DFT results

When Mg6GeO8 (space group Fm-3m, no. 225) is calculated with rigid-ion Morse (force field), the G_VRH is 86.12 GPa, the modulus of elasticity (Hill average) is 216.2 GPa, the elastic stiffness c11 is 242.8 GPa, the elastic stiffness c12 is 99.43 GPa, the elastic stiffness c44 is 97.33 GPa and the Hill-averaged Poisson ratio is 0.255. When SrAgTeBr (space group P4/nmm, no. 129) is calculated with PBEsol+D3(BJ), the hole effective mass m_h* harmonically averaged over directions is 0.741 m_0. When AgCu (space group P21/m) is calculated with MACE-MPA-0 (machine-learned potential), the V/N is 15.1 A^3/atom. We ran PET-OMat-S (machine-learned potential) on Sc4RhCu2In (space group R-3m, no. 166) and found that its E_f is -0.49 eV atom⁻¹. When BaS6 (space group C2/c) is calculated with r²SCAN, the electron band mass is 1.03 m_0. We ran HSE06+D3(BJ) on Hf4O4TeS3 (space group I4mm, no. 107) and found that its calculated E_g (direct) is 2.097 eV and its median optical transition energy E_med is 6.417 eV. We ran r2SCAN+rVV10 on W2Mo2Se3Te5 (space group P3m1, no. 156) ((0001) in-plane biaxial strain of -3%) and found that its strain along the (0001) plane normal is 1.528 %. We ran WC on Ru3CuGa4 (space group R-3m) (at 12 GPa) and found that its calculated bandgap is 0.00 eV.